First-principles data

HSE06 run on PoSn5Te4 (#87) finished: calculated least direct gap = 0.08 eV
r2SCAN run on PtTiO4 (Pnma) finished: volume = 12.4 Å³ per atom
Meep, on r2SCAN with the gap of HSE06 run on BaBi2O4 (R-3m) finished: wire-grid extinction ratio at 193 nm = 32.0 dB, wire-grid transmittance at 193 nm = 30 %
Boltzmann equation in the hybrid HSE06, with Ga's mass set to 15 run on calcite-type GaBO3 (R-3c), temperature: 300, mass of: Ga, mass: 15.0 finished: share of the lattice thermal conductivity that is tunnelling between modes at 300 K by the Boltzmann equation in HSE06, with one element's mass changed = 1.51 %, share of the heat-carrying phonons' scattering that is by four-phonon collisions at 300 K by the Boltzmann equation in HSE06, with one element's mass changed = 3.8 %, free path beyond which half of the heat is carried at 300 K by the Boltzmann equation in HSE06, with one element's mass changed = 30.6 nm, lattice thermal conductivity along a at 300 K by the Boltzmann equation in HSE06, with one element's mass changed = 30.53 W/(m K), lattice thermal conductivity along b at 300 K by the Boltzmann equation in HSE06, with one element's mass changed = 30.53 W/(m K), lattice thermal conductivity along c at 300 K by the Boltzmann equation in HSE06, with one element's mass changed = 33.37 W/(m K)
r2SCAN run on Mo3Ta (#123), (111) slab finished: work function = 4.10 eV
r2SCAN run on AlC4LiSi3 (#31) finished: shear modulus = 169 GPa, Young's modulus = 393 GPa
r2SCAN run on zinc-blende CdS (F-43m), temperature: 300 finished: lattice thermal conductivity in its best direction at 300 K by the Boltzmann equation in r2SCAN = 15.02 W/(m K), mean lattice thermal conductivity with one isotope of each element at 300 K by the Boltzmann equation in r2SCAN = 15.84 W/(m K), share of the heat-carrying phonons' scattering that is by four-phonon collisions in r2SCAN at 300 K = 33 %, free path beyond which half of the heat is carried at 300 K by the Boltzmann equation in r2SCAN = 162.3 nm, lattice thermal conductivity along a at 300 K by the Boltzmann equation in r2SCAN = 15.02 W/(m K), lattice thermal conductivity along b at 300 K by the Boltzmann equation in r2SCAN = 15.02 W/(m K) [experimental value: CdS (greenockite, P63mc): thermal conductivity 14 W/(m K) (in the basal plane)]
r2SCAN run on HPtY (#63) finished: net moment = 0.00 μB per atom